Relaxed structures from a DFT study of the reaction OH* + tBuOH → OtBu* + H2O (surface group's replacement) on hydroxylated rutile SnO2(110), with 4.7 terminal OH and 4.7 bridging OH per nm²

They can include metastable forms and reference structures, such as a clean host or a free molecule. Learned potentials proposed many of the starting structures, and made any amorphous part.

A slab (C4H32O108Sn48), relaxed in r2SCAN+rVV10 with the first 90 atoms held:
192
Lattice="11.7086 0 0 4.0184 10.9974 0 0 0 32.5" pbc="T T F"
H 0.828 0.143 6.004
H 3.453 1.976 6.006
H 6.062 3.806 6
H 8.692 5.643 6.003
H 11.317 7.475 6.007
H 13.927 9.304 6.001
O 2.922 1.295 6.444
O 5.537 3.125 6.444
O 8.164 4.962 6.444
O 10.786 6.794 6.445
O 13.402 8.622 6.445
O 4.319 10.459 6.444
H 6.565 1.755 6.693
H 9.187 3.588 6.692
H 11.807 5.422 6.694
H 2.718 7.256 6.695
H 5.341 9.089 6.694
H 7.963 10.921 6.693
O 7.095 1.01 7.107
O 9.716 2.843 7.107
O 12.337 4.676 7.109
O 3.249 6.51 7.108
O 5.871 8.343 7.108
O 8.492 10.176 7.108
O 9.669 0.12 8.24
O 12.29 1.953 8.241
O 3.202 3.786 8.242
O 5.824 5.619 8.24
O 8.445 7.452 8.241
O 11.066 9.284 8.242
Sn 2.659 1.777 8.392
Sn 5.279 3.61 8.392
Sn 7.901 5.443 8.391
Sn 10.522 7.275 8.392
Sn 13.143 9.109 8.392
Sn 4.056 10.942 8.392
Sn 8.5 1.793 8.464
Sn 11.122 3.626 8.466
Sn 2.034 5.459 8.466
Sn 4.655 7.292 8.465
Sn 7.277 9.125 8.466
Sn 9.898 10.958 8.466
O 4.719 1.633 8.638
O 7.339 3.466 8.635
O 9.961 5.299 8.638
O 12.582 7.132 8.639
O 3.494 8.965 8.635
O 6.116 10.798 8.637
O 7.262 0.776 9.745
O 9.883 2.609 9.745
O 12.504 4.442 9.746
O 3.417 6.274 9.745
O 6.038 8.107 9.745
O 8.659 9.94 9.746
O 11.658 0.071 10.449
O 2.571 1.904 10.45
O 5.192 3.738 10.449
O 7.813 5.571 10.449
O 10.434 7.403 10.45
O 13.055 9.236 10.45
Sn 1.314 0.911 11.747
O 5.114 1.058 11.712
Sn 3.936 2.744 11.747
O 7.735 2.891 11.712
Sn 6.556 4.577 11.747
O 10.356 4.724 11.713
Sn 9.178 6.41 11.747
O 12.977 6.557 11.713
Sn 11.799 8.243 11.747
O 3.89 8.39 11.713
Sn 14.42 10.076 11.748
O 6.511 10.223 11.714
Sn 7.173 0.905 11.802
Sn 9.794 2.737 11.802
Sn 12.415 4.57 11.802
Sn 3.328 6.403 11.802
Sn 5.949 8.236 11.802
Sn 8.57 10.069 11.803
O 9.226 0.759 11.857
O 11.847 2.592 11.857
O 2.76 4.425 11.858
O 5.381 6.258 11.858
O 8.002 8.091 11.858
O 10.623 9.924 11.857
O 2.657 1.782 13.054
O 5.278 3.615 13.054
O 7.899 5.448 13.054
O 10.52 7.281 13.055
O 13.141 9.114 13.055
O 4.054 10.947 13.054
O 7.121 0.977 13.845
O 9.741 2.811 13.845
O 12.366 4.644 13.844
O 3.284 6.478 13.852
O 5.898 8.307 13.855
O 8.515 10.136 13.851
O 9.643 0.166 15.039
O 12.261 1.996 15.04
O 3.176 3.833 15.046
O 5.798 5.664 15.044
O 8.415 7.496 15.044
O 11.041 9.33 15.047
Sn 5.842 0.012 15.149
Sn 11.694 0.018 15.104
Sn 2.605 1.853 15.098
Sn 5.229 3.687 15.098
Sn 11.086 3.678 15.145
Sn 7.849 5.519 15.1
Sn 10.468 7.353 15.096
Sn 13.094 9.185 15.101
O 4.666 1.7 15.187
Sn 8.466 1.845 15.151
O 7.288 3.532 15.19
O 9.908 5.365 15.191
Sn 13.711 5.517 15.151
O 12.528 7.199 15.186
Sn 4.629 7.348 15.17
O 3.444 9.03 15.196
Sn 7.233 9.173 15.17
O 6.062 10.863 15.193
O 7.215 0.847 16.445
O 9.833 2.682 16.447
O 12.455 4.507 16.437
O 8.609 10.01 16.449
O 3.364 6.359 16.457
O 5.982 8.184 16.488
O 11.604 0.139 17.163
O 2.516 1.974 17.151
O 5.14 3.826 17.152
O 7.755 5.653 17.157
O 10.37 7.487 17.15
O 13.023 9.309 17.158
O 5.066 1.131 18.224
O 12.905 6.615 18.211
O 7.686 2.956 18.257
O 10.306 4.785 18.258
O 3.852 8.452 18.343
O 6.46 10.278 18.267
Sn 1.282 0.958 18.437
Sn 3.902 2.796 18.423
Sn 6.522 4.628 18.436
Sn 9.148 6.459 18.429
Sn 11.764 8.296 18.421
Sn 7.121 0.98 18.499
Sn 9.745 2.807 18.502
Sn 12.364 4.64 18.485
Sn 3.263 6.475 18.509
Sn 8.521 10.149 18.494
Sn 14.389 10.126 18.459
O 2.728 4.463 18.636
Sn 5.904 8.306 18.587
O 10.597 9.968 18.642
O 9.198 0.802 18.667
O 11.821 2.635 18.657
O 5.347 6.301 18.69
O 7.983 8.134 18.702
O 2.691 1.752 19.787
O 5.307 3.575 19.789
O 7.953 5.388 19.784
O 10.551 7.244 19.789
O 13.157 9.067 19.794
O 4.09 10.921 19.803
H 3.244 1.012 20.186
H 5.839 2.823 20.194
H 8.485 4.633 20.188
H 11.083 6.501 20.198
H 13.666 8.289 20.19
H 4.643 10.184 20.226
O 6.843 1.457 20.447
O 12.125 5.131 20.441
O 2.82 6.87 20.437
O 8.328 10.712 20.426
O 9.482 3.29 20.453
O 5.703 8.941 20.518
H 13.894 6.203 20.751
H 6.275 0.787 20.858
H 8.953 2.607 20.89
H 11.627 4.442 20.902
H 7.808 10.054 20.905
H 4.87 6.432 21.343
H 6.648 6.515 21.34
C 5.741 6.854 21.839
C 5.676 8.371 21.858
H 3.525 8.477 21.99
H 7.819 8.565 22.162
C 4.394 8.861 22.522
H 4.361 9.953 22.534
C 6.885 8.914 22.615
H 6.871 10.007 22.644
H 5.763 6.479 22.865
H 4.345 8.511 23.555
H 6.876 8.56 23.647

A slab (C4H32O108Sn48), relaxed in r2SCAN+rVV10 with the first 90 atoms held:
192
Lattice="11.7086 0 0 4.0184 10.9974 0 0 0 32.5" pbc="T T F"
H 0.828 0.143 6.004
H 3.453 1.976 6.006
H 6.062 3.806 6
H 8.692 5.643 6.003
H 11.317 7.475 6.007
H 13.927 9.304 6.001
O 2.922 1.295 6.444
O 5.537 3.125 6.444
O 8.164 4.962 6.444
O 10.786 6.794 6.445
O 13.402 8.622 6.445
O 4.319 10.459 6.444
H 6.565 1.755 6.693
H 9.187 3.588 6.692
H 11.807 5.422 6.694
H 2.718 7.256 6.695
H 5.341 9.089 6.694
H 7.963 10.921 6.693
O 7.095 1.01 7.107
O 9.716 2.843 7.107
O 12.337 4.676 7.109
O 3.249 6.51 7.108
O 5.871 8.343 7.108
O 8.492 10.176 7.108
O 9.669 0.12 8.24
O 12.29 1.953 8.241
O 3.202 3.786 8.242
O 5.824 5.619 8.24
O 8.445 7.452 8.241
O 11.066 9.284 8.242
Sn 2.659 1.777 8.392
Sn 5.279 3.61 8.392
Sn 7.901 5.443 8.391
Sn 10.522 7.275 8.392
Sn 13.143 9.109 8.392
Sn 4.056 10.942 8.392
Sn 8.5 1.793 8.464
Sn 11.122 3.626 8.466
Sn 2.034 5.459 8.466
Sn 4.655 7.292 8.465
Sn 7.277 9.125 8.466
Sn 9.898 10.958 8.466
O 4.719 1.633 8.638
O 7.339 3.466 8.635
O 9.961 5.299 8.638
O 12.582 7.132 8.639
O 3.494 8.965 8.635
O 6.116 10.798 8.637
O 7.262 0.776 9.745
O 9.883 2.609 9.745
O 12.504 4.442 9.746
O 3.417 6.274 9.745
O 6.038 8.107 9.745
O 8.659 9.94 9.746
O 11.658 0.071 10.449
O 2.571 1.904 10.45
O 5.192 3.738 10.449
O 7.813 5.571 10.449
O 10.434 7.403 10.45
O 13.055 9.236 10.45
Sn 1.314 0.911 11.747
O 5.114 1.058 11.712
Sn 3.936 2.744 11.747
O 7.735 2.891 11.712
Sn 6.556 4.577 11.747
O 10.356 4.724 11.713
Sn 9.178 6.41 11.747
O 12.977 6.557 11.713
Sn 11.799 8.243 11.747
O 3.89 8.39 11.713
Sn 14.42 10.076 11.748
O 6.511 10.223 11.714
Sn 7.173 0.905 11.802
Sn 9.794 2.737 11.802
Sn 12.415 4.57 11.802
Sn 3.328 6.403 11.802
Sn 5.949 8.236 11.802
Sn 8.57 10.069 11.803
O 9.226 0.759 11.857
O 11.847 2.592 11.857
O 2.76 4.425 11.858
O 5.381 6.258 11.858
O 8.002 8.091 11.858
O 10.623 9.924 11.857
O 2.657 1.782 13.054
O 5.278 3.615 13.054
O 7.899 5.448 13.054
O 10.52 7.281 13.055
O 13.141 9.114 13.055
O 4.054 10.947 13.054
O 7.122 0.978 13.845
O 9.74 2.811 13.845
O 12.367 4.645 13.845
O 8.513 10.135 13.85
O 3.284 6.478 13.853
O 5.898 8.307 13.855
O 9.642 0.165 15.04
O 12.26 1.995 15.042
O 3.176 3.834 15.046
O 5.797 5.663 15.043
O 8.415 7.496 15.046
O 11.041 9.331 15.046
Sn 5.843 0.013 15.144
Sn 11.694 0.018 15.105
Sn 2.605 1.854 15.096
Sn 5.228 3.687 15.097
Sn 11.086 3.678 15.144
Sn 7.849 5.519 15.098
Sn 10.469 7.354 15.096
Sn 13.094 9.185 15.101
O 4.666 1.701 15.186
Sn 8.466 1.845 15.152
O 7.287 3.531 15.191
O 9.908 5.365 15.192
Sn 13.711 5.518 15.155
O 12.529 7.199 15.184
Sn 4.629 7.348 15.17
O 3.444 9.031 15.2
Sn 7.232 9.172 15.172
O 6.061 10.863 15.193
O 7.214 0.844 16.445
O 9.833 2.682 16.447
O 12.455 4.505 16.436
O 8.61 10.017 16.445
O 3.365 6.366 16.464
O 5.98 8.178 16.489
O 2.517 1.976 17.147
O 10.375 7.488 17.147
O 11.598 0.139 17.169
O 5.136 3.827 17.152
O 7.752 5.65 17.155
O 13.024 9.308 17.16
O 5.069 1.137 18.234
O 12.901 6.615 18.199
O 6.45 10.278 18.247
O 7.684 2.953 18.256
O 10.304 4.784 18.255
Sn 1.283 0.96 18.433
Sn 3.897 2.801 18.424
Sn 6.519 4.625 18.433
Sn 9.148 6.458 18.421
Sn 11.762 8.296 18.425
O 3.867 8.457 18.378
Sn 7.122 0.979 18.501
Sn 9.745 2.806 18.501
Sn 12.362 4.642 18.484
Sn 3.261 6.48 18.519
Sn 14.388 10.123 18.464
Sn 8.517 10.157 18.487
O 2.727 4.469 18.637
Sn 5.92 8.299 18.589
O 9.199 0.801 18.669
O 11.819 2.635 18.656
O 5.345 6.297 18.712
O 7.996 8.137 18.659
O 10.589 9.971 18.66
O 2.684 1.761 19.78
O 5.304 3.576 19.79
O 7.941 5.387 19.779
O 10.546 7.242 19.786
O 13.153 9.07 19.795
O 4.09 10.925 19.815
H 3.245 1.011 20.169
H 5.832 2.828 20.2
H 8.476 4.635 20.186
H 11.076 6.499 20.197
H 13.659 8.281 20.192
H 4.628 10.212 20.262
O 12.117 5.132 20.438
O 2.77 6.888 20.429
O 8.215 10.692 20.417
O 6.86 1.464 20.45
O 9.476 3.291 20.451
O 5.826 8.916 20.537
H 13.847 6.218 20.739
H 7.524 10.087 20.737
H 6.34 0.782 20.898
H 8.936 2.613 20.882
H 11.622 4.442 20.9
H 7.757 7.09 21.288
H 5.346 6.376 21.454
H 8.276 8.705 21.8
C 6.103 8.36 21.859
C 7.556 7.907 21.979
H 4.148 7.476 22.13
C 5.194 7.186 22.17
H 6.467 10.369 22.618
H 4.779 9.836 22.728
C 5.818 9.513 22.819
H 7.726 7.533 22.992
H 5.422 6.803 23.168
H 5.988 9.196 23.85

A slab (C4H32O108Sn48), relaxed in r2SCAN+rVV10 with the first 90 atoms held:
192
Lattice="11.7086 0 0 4.0184 10.9974 0 0 0 32.5" pbc="T T F"
H 0.828 0.143 6.003
H 3.453 1.976 6.006
H 6.062 3.806 6
H 8.692 5.643 6.003
H 11.317 7.475 6.007
H 13.927 9.304 6.001
O 2.922 1.295 6.444
O 5.537 3.125 6.444
O 8.164 4.962 6.444
O 10.786 6.794 6.445
O 13.402 8.622 6.445
O 4.319 10.459 6.444
H 6.565 1.755 6.693
H 9.187 3.588 6.692
H 11.807 5.422 6.694
H 2.718 7.256 6.695
H 5.341 9.089 6.694
H 7.963 10.921 6.693
O 7.095 1.01 7.107
O 9.716 2.843 7.107
O 12.337 4.676 7.109
O 3.249 6.51 7.108
O 5.871 8.343 7.108
O 8.492 10.176 7.108
O 9.669 0.12 8.24
O 12.29 1.953 8.241
O 3.202 3.786 8.242
O 5.824 5.618 8.24
O 8.445 7.452 8.241
O 11.066 9.284 8.242
Sn 2.659 1.777 8.392
Sn 5.279 3.61 8.392
Sn 7.901 5.443 8.391
Sn 10.522 7.275 8.392
Sn 13.143 9.109 8.392
Sn 4.056 10.942 8.392
Sn 8.5 1.793 8.464
Sn 11.122 3.626 8.466
Sn 2.034 5.459 8.466
Sn 4.655 7.292 8.465
Sn 7.277 9.125 8.466
Sn 9.898 10.958 8.466
O 4.719 1.633 8.638
O 7.339 3.466 8.635
O 9.961 5.299 8.638
O 12.582 7.132 8.638
O 3.494 8.965 8.635
O 6.116 10.798 8.637
O 7.262 0.776 9.745
O 9.883 2.609 9.745
O 12.504 4.442 9.746
O 3.417 6.274 9.746
O 6.038 8.107 9.745
O 8.659 9.94 9.746
O 11.658 0.071 10.449
O 5.192 3.738 10.449
O 7.813 5.57 10.449
O 2.571 1.904 10.45
O 10.434 7.403 10.45
O 13.056 9.236 10.45
Sn 1.314 0.911 11.747
O 5.114 1.058 11.712
Sn 3.936 2.744 11.747
O 7.735 2.891 11.712
Sn 6.556 4.577 11.747
O 10.356 4.724 11.713
Sn 9.178 6.41 11.747
O 12.977 6.557 11.713
Sn 11.799 8.243 11.747
O 3.89 8.39 11.713
Sn 14.42 10.076 11.748
O 6.511 10.223 11.714
Sn 7.173 0.904 11.802
Sn 9.794 2.737 11.802
Sn 12.415 4.57 11.802
Sn 3.328 6.403 11.802
Sn 5.949 8.236 11.802
Sn 8.57 10.069 11.802
O 9.226 0.759 11.857
O 11.847 2.592 11.857
O 2.76 4.425 11.858
O 5.381 6.258 11.858
O 8.002 8.091 11.858
O 10.623 9.924 11.857
O 2.657 1.782 13.054
O 5.278 3.615 13.054
O 7.899 5.448 13.054
O 10.52 7.28 13.054
O 13.141 9.114 13.054
O 4.054 10.947 13.054
O 7.121 0.977 13.845
O 9.741 2.811 13.844
O 12.366 4.644 13.843
O 3.284 6.479 13.851
O 5.899 8.307 13.854
O 8.515 10.136 13.85
O 9.643 0.165 15.038
O 12.261 1.996 15.039
O 3.176 3.833 15.045
O 5.798 5.664 15.044
O 8.415 7.495 15.044
O 11.041 9.33 15.046
Sn 5.842 0.012 15.148
Sn 11.695 0.018 15.104
Sn 2.606 1.853 15.098
Sn 5.229 3.687 15.098
Sn 11.087 3.678 15.145
Sn 7.849 5.518 15.099
Sn 10.469 7.353 15.096
Sn 13.095 9.185 15.1
O 4.666 1.7 15.186
Sn 8.466 1.845 15.151
O 7.288 3.532 15.19
O 9.908 5.365 15.191
Sn 13.711 5.516 15.151
O 12.528 7.199 15.185
Sn 4.629 7.348 15.17
O 3.444 9.03 15.195
Sn 7.233 9.172 15.169
O 6.062 10.863 15.192
O 7.215 0.847 16.444
O 9.834 2.681 16.446
O 12.455 4.507 16.436
O 8.609 10.01 16.448
O 3.365 6.359 16.457
O 5.982 8.184 16.488
O 10.37 7.487 17.15
O 11.605 0.139 17.163
O 2.516 1.973 17.151
O 5.14 3.825 17.152
O 7.756 5.653 17.157
O 13.023 9.309 17.157
O 5.066 1.131 18.224
O 12.906 6.615 18.21
O 7.686 2.955 18.257
O 10.307 4.785 18.259
O 3.853 8.452 18.342
O 6.46 10.278 18.268
Sn 1.283 0.958 18.437
Sn 3.902 2.796 18.423
Sn 6.523 4.628 18.435
Sn 9.148 6.459 18.429
Sn 11.765 8.295 18.421
Sn 7.121 0.98 18.499
Sn 9.746 2.806 18.501
Sn 12.364 4.64 18.485
Sn 3.263 6.475 18.509
Sn 8.522 10.149 18.493
Sn 14.39 10.126 18.458
O 2.729 4.463 18.635
Sn 5.905 8.306 18.588
O 10.598 9.968 18.641
O 9.198 0.801 18.666
O 11.821 2.635 18.657
O 5.347 6.301 18.688
O 7.984 8.134 18.701
O 2.692 1.752 19.786
O 5.308 3.575 19.788
O 7.953 5.388 19.784
O 10.552 7.244 19.789
O 13.157 9.067 19.793
O 4.089 10.921 19.802
H 3.245 1.011 20.185
H 5.84 2.824 20.195
H 8.486 4.633 20.187
H 11.084 6.5 20.198
H 13.666 8.29 20.19
H 4.641 10.185 20.226
O 6.844 1.457 20.446
O 12.125 5.133 20.44
O 2.821 6.871 20.437
O 8.33 10.713 20.425
O 9.482 3.29 20.452
O 5.701 8.937 20.519
H 13.894 6.205 20.75
H 6.276 0.787 20.857
H 8.949 2.61 20.889
H 11.624 4.445 20.902
H 7.814 10.052 20.905
H 4.864 6.433 21.346
H 6.643 6.507 21.343
C 5.736 6.851 21.841
C 5.681 8.369 21.859
H 3.531 8.491 22.002
H 7.826 8.55 22.145
C 4.406 8.867 22.53
H 4.381 9.96 22.544
C 6.899 8.902 22.609
H 6.891 9.995 22.646
H 5.757 6.478 22.868
H 4.359 8.516 23.563
H 6.896 8.541 23.639

A slab (C4H34O109Sn48), relaxed in r2SCAN+rVV10 with the first 90 atoms held:
195
Lattice="11.7086 0 0 4.0184 10.9974 0 0 0 32.5" pbc="T T F"
H 0.828 0.143 6.004
H 3.453 1.976 6.006
H 6.062 3.806 6
H 8.692 5.643 6.003
H 11.317 7.475 6.007
H 13.927 9.304 6.001
O 2.922 1.295 6.444
O 5.537 3.125 6.444
O 8.164 4.962 6.444
O 10.786 6.794 6.445
O 13.402 8.622 6.445
O 4.319 10.459 6.444
H 6.565 1.755 6.693
H 9.187 3.588 6.692
H 11.807 5.422 6.694
H 2.718 7.256 6.695
H 5.341 9.089 6.694
H 7.963 10.921 6.693
O 7.095 1.01 7.107
O 9.716 2.843 7.107
O 12.337 4.676 7.109
O 3.249 6.51 7.108
O 5.871 8.343 7.108
O 8.492 10.176 7.108
O 9.669 0.12 8.24
O 12.29 1.953 8.241
O 3.202 3.786 8.242
O 5.824 5.619 8.24
O 8.445 7.452 8.241
O 11.066 9.284 8.242
Sn 2.659 1.777 8.392
Sn 5.279 3.61 8.392
Sn 7.901 5.443 8.391
Sn 10.522 7.275 8.392
Sn 13.143 9.109 8.392
Sn 4.056 10.942 8.392
Sn 8.5 1.793 8.464
Sn 11.122 3.626 8.466
Sn 2.034 5.459 8.466
Sn 4.655 7.292 8.465
Sn 7.277 9.125 8.466
Sn 9.898 10.958 8.466
O 4.719 1.633 8.638
O 7.339 3.466 8.635
O 9.961 5.299 8.638
O 12.582 7.132 8.639
O 3.494 8.965 8.635
O 6.116 10.798 8.637
O 7.262 0.776 9.745
O 9.883 2.609 9.745
O 12.504 4.442 9.746
O 3.417 6.274 9.745
O 6.038 8.107 9.745
O 8.659 9.94 9.746
O 11.658 0.071 10.449
O 2.571 1.904 10.45
O 5.192 3.738 10.449
O 7.813 5.571 10.449
O 10.434 7.403 10.45
O 13.055 9.236 10.45
Sn 1.314 0.911 11.747
O 5.114 1.058 11.712
Sn 3.936 2.744 11.747
O 7.735 2.891 11.712
Sn 6.556 4.577 11.747
O 10.356 4.724 11.713
Sn 9.178 6.41 11.747
O 12.977 6.557 11.713
Sn 11.799 8.243 11.747
O 3.89 8.39 11.713
Sn 14.42 10.076 11.748
O 6.511 10.223 11.714
Sn 7.173 0.905 11.802
Sn 9.794 2.737 11.802
Sn 12.415 4.57 11.802
Sn 3.328 6.403 11.802
Sn 5.949 8.236 11.802
Sn 8.57 10.069 11.803
O 9.226 0.759 11.857
O 11.847 2.592 11.857
O 2.76 4.425 11.858
O 5.381 6.258 11.858
O 8.002 8.091 11.858
O 10.623 9.924 11.857
O 2.657 1.782 13.054
O 5.278 3.615 13.054
O 7.899 5.448 13.054
O 10.52 7.281 13.055
O 13.141 9.114 13.055
O 4.054 10.947 13.054
O 7.12 0.973 13.849
O 9.743 2.81 13.847
O 12.363 4.642 13.847
O 3.278 6.476 13.846
O 5.901 8.31 13.849
O 8.522 10.141 13.852
O 9.645 0.165 15.046
O 12.262 1.998 15.041
O 3.173 3.83 15.043
O 5.797 5.666 15.043
O 8.417 7.496 15.042
O 11.036 9.329 15.047
Sn 11.697 0.02 15.103
Sn 2.607 1.851 15.101
Sn 5.227 3.686 15.097
Sn 7.85 5.519 15.1
Sn 13.707 5.511 15.149
Sn 10.469 7.351 15.1
Sn 13.091 9.186 15.097
Sn 5.84 0.012 15.168
O 4.665 1.699 15.185
Sn 8.465 1.845 15.15
O 7.287 3.533 15.191
Sn 11.087 3.678 15.155
O 9.908 5.364 15.19
O 12.529 7.198 15.19
Sn 4.623 7.348 15.153
O 3.443 9.031 15.19
Sn 7.245 9.178 15.158
O 6.064 10.862 15.195
O 7.22 0.846 16.449
O 3.364 6.349 16.442
O 9.834 2.681 16.45
O 12.452 4.518 16.452
O 5.988 8.189 16.458
O 8.597 10.011 16.47
O 5.137 3.817 17.148
O 11.62 0.146 17.163
O 2.513 1.972 17.157
O 7.762 5.655 17.157
O 10.377 7.477 17.156
O 13.004 9.31 17.151
O 5.066 1.126 18.204
O 3.834 8.452 18.247
O 7.689 2.956 18.254
O 10.304 4.786 18.266
O 12.929 6.62 18.269
O 6.457 10.274 18.344
Sn 3.905 2.791 18.429
Sn 6.523 4.622 18.428
Sn 9.144 6.461 18.44
Sn 11.766 8.293 18.429
Sn 14.385 10.127 18.426
Sn 1.286 0.964 18.456
Sn 7.118 0.98 18.503
Sn 9.744 2.809 18.507
Sn 12.366 4.641 18.509
Sn 3.277 6.471 18.491
Sn 5.896 8.297 18.514
Sn 8.524 10.151 18.543
O 5.351 6.291 18.637
O 10.603 9.963 18.65
O 9.198 0.802 18.661
O 11.82 2.634 18.668
O 2.734 4.468 18.655
O 7.972 8.137 18.708
O 2.7 1.75 19.794
O 5.313 3.574 19.785
O 7.925 5.405 19.794
O 10.564 7.234 19.785
O 13.171 9.078 19.789
O 4.064 10.914 19.803
H 3.268 1.015 20.206
H 5.85 2.82 20.188
H 8.456 4.657 20.205
H 11.093 6.486 20.2
H 13.699 8.338 20.204
H 4.566 10.169 20.232
O 6.819 1.451 20.444
O 3.055 6.968 20.448
O 8.388 10.796 20.445
O 9.48 3.296 20.457
O 12.104 5.124 20.458
O 5.487 8.631 20.479
H 4.802 7.994 20.75
H 6.174 0.815 20.8
H 8.966 2.611 20.907
H 11.573 4.442 20.894
H 2.57 6.278 20.922
H 8.034 10.201 21.158
H 8.329 7.149 21.647
H 6.554 9.001 21.79
H 9.577 8.345 22.028
O 7.184 9.454 22.394
C 8.825 7.683 22.46
H 6.23 7.018 23.024
H 9.335 6.949 23.09
C 7.806 8.482 23.261
C 6.726 7.57 23.828
H 9.212 9.973 23.93
H 5.978 8.155 24.365
C 8.48 9.286 24.359
H 7.157 6.842 24.517
H 7.741 9.87 24.909
H 8.996 8.625 25.056

A slab (C4H34O109Sn48), relaxed in r2SCAN+rVV10 with the first 90 atoms held:
195
Lattice="11.7086 0 0 4.0184 10.9974 0 0 0 32.5" pbc="T T F"
H 0.828 0.143 6.004
H 3.453 1.976 6.006
H 6.062 3.806 6
H 8.692 5.643 6.003
H 11.317 7.475 6.007
H 13.927 9.304 6.001
O 2.922 1.295 6.444
O 5.537 3.125 6.444
O 8.164 4.962 6.444
O 10.786 6.794 6.445
O 13.402 8.622 6.445
O 4.319 10.459 6.444
H 6.565 1.755 6.693
H 9.187 3.588 6.692
H 11.807 5.422 6.694
H 2.718 7.256 6.695
H 5.341 9.089 6.694
H 7.963 10.921 6.693
O 7.095 1.01 7.107
O 9.716 2.843 7.107
O 12.337 4.676 7.109
O 3.249 6.51 7.108
O 5.871 8.343 7.108
O 8.492 10.176 7.108
O 9.669 0.12 8.24
O 12.29 1.953 8.241
O 3.202 3.786 8.242
O 5.824 5.619 8.24
O 8.445 7.452 8.241
O 11.066 9.284 8.242
Sn 2.659 1.777 8.392
Sn 5.279 3.61 8.392
Sn 7.901 5.443 8.391
Sn 10.522 7.275 8.392
Sn 13.143 9.109 8.392
Sn 4.056 10.942 8.392
Sn 8.5 1.793 8.464
Sn 11.122 3.626 8.466
Sn 2.034 5.459 8.466
Sn 4.655 7.292 8.465
Sn 7.277 9.125 8.466
Sn 9.898 10.958 8.466
O 4.719 1.633 8.638
O 7.339 3.466 8.635
O 9.961 5.299 8.638
O 12.582 7.132 8.639
O 3.494 8.965 8.635
O 6.116 10.798 8.637
O 7.262 0.776 9.745
O 9.883 2.609 9.745
O 12.504 4.442 9.746
O 3.417 6.274 9.745
O 6.038 8.107 9.745
O 8.659 9.94 9.746
O 11.658 0.071 10.449
O 2.571 1.904 10.45
O 5.192 3.738 10.449
O 7.813 5.571 10.449
O 10.434 7.403 10.45
O 13.055 9.236 10.45
Sn 1.314 0.911 11.747
O 5.114 1.058 11.712
Sn 3.936 2.744 11.747
O 7.735 2.891 11.712
Sn 6.556 4.577 11.747
O 10.356 4.724 11.713
Sn 9.178 6.41 11.747
O 12.977 6.557 11.713
Sn 11.799 8.243 11.747
O 3.89 8.39 11.713
Sn 14.42 10.076 11.748
O 6.511 10.223 11.714
Sn 7.173 0.905 11.802
Sn 9.794 2.737 11.802
Sn 12.415 4.57 11.802
Sn 3.328 6.403 11.802
Sn 5.949 8.236 11.802
Sn 8.57 10.069 11.803
O 9.226 0.759 11.857
O 11.847 2.592 11.857
O 2.76 4.425 11.858
O 5.381 6.258 11.858
O 8.002 8.091 11.858
O 10.623 9.924 11.857
O 2.657 1.782 13.054
O 5.278 3.615 13.054
O 7.899 5.448 13.054
O 10.52 7.281 13.055
O 13.141 9.114 13.055
O 4.054 10.947 13.054
O 7.122 0.975 13.846
O 9.745 2.811 13.847
O 12.367 4.642 13.85
O 3.276 6.472 13.848
O 5.9 8.308 13.848
O 8.519 10.139 13.848
O 9.642 0.167 15.046
O 12.262 1.997 15.044
O 3.174 3.83 15.049
O 5.799 5.664 15.047
O 8.418 7.496 15.045
O 11.037 9.328 15.046
Sn 11.696 0.02 15.101
Sn 8.466 1.848 15.15
Sn 2.606 1.851 15.101
Sn 5.227 3.686 15.097
Sn 7.851 5.518 15.101
Sn 10.471 7.35 15.103
Sn 13.091 9.185 15.098
Sn 5.842 0.012 15.152
O 4.666 1.699 15.191
O 7.287 3.532 15.187
Sn 11.09 3.679 15.155
O 9.909 5.364 15.195
Sn 13.706 5.512 15.163
O 12.529 7.198 15.187
Sn 4.621 7.345 15.151
O 3.442 9.031 15.191
Sn 7.242 9.177 15.156
O 6.064 10.862 15.188
O 7.209 0.849 16.444
O 9.827 2.693 16.45
O 3.372 6.349 16.448
O 12.443 4.518 16.461
O 5.988 8.181 16.453
O 8.606 10.018 16.456
O 11.612 0.148 17.158
O 2.518 1.969 17.157
O 5.146 3.807 17.151
O 7.773 5.642 17.162
O 10.379 7.472 17.163
O 13.001 9.313 17.151
O 12.927 6.624 18.22
O 5.07 1.119 18.276
O 7.678 2.951 18.25
O 10.305 4.78 18.332
O 3.843 8.452 18.259
O 6.459 10.286 18.277
Sn 3.904 2.791 18.427
Sn 6.521 4.628 18.428
Sn 11.77 8.287 18.434
Sn 14.388 10.121 18.426
Sn 1.277 0.966 18.45
Sn 7.126 0.969 18.495
Sn 9.739 2.803 18.503
Sn 12.375 4.645 18.529
Sn 3.275 6.476 18.503
Sn 9.147 6.459 18.451
Sn 5.899 8.308 18.51
Sn 8.52 10.14 18.516
O 9.2 0.794 18.639
O 2.746 4.464 18.632
O 11.81 2.637 18.653
O 5.355 6.3 18.663
O 7.976 8.131 18.672
O 10.598 9.962 18.664
O 2.695 1.75 19.79
O 5.307 3.579 19.791
O 7.916 5.41 19.803
O 10.56 7.238 19.803
O 13.178 9.072 19.789
O 4.079 10.898 19.796
H 3.221 1.007 20.211
H 5.835 2.84 20.207
H 8.426 4.665 20.225
H 11.092 6.505 20.234
H 13.714 8.318 20.192
H 4.61 10.149 20.203
O 2.977 6.944 20.446
O 6.91 1.465 20.453
O 9.349 3.154 20.474
O 12.242 5.209 20.455
O 5.633 8.788 20.461
O 8.263 10.621 20.465
H 8.669 2.512 20.75
H 2.347 6.295 20.804
H 6.423 0.776 20.926
H 5.114 8.102 20.905
H 7.728 9.942 20.901
H 12.115 4.444 21.061
H 10.801 2.902 21.426
O 11.731 2.878 21.733
H 10.721 0.495 22.198
H 1.502 0.735 22.215
H 2.253 2.216 22.826
C 1.459 1.489 23.004
C 11.812 2.181 22.99
C 10.681 1.161 23.062
H 9.709 1.662 23.073
H 10.759 0.561 23.971
H 1.636 1.001 23.964
H 12.508 3.933 24.042
C 11.706 3.197 24.122
H 10.751 3.724 24.068
H 11.779 2.711 25.097
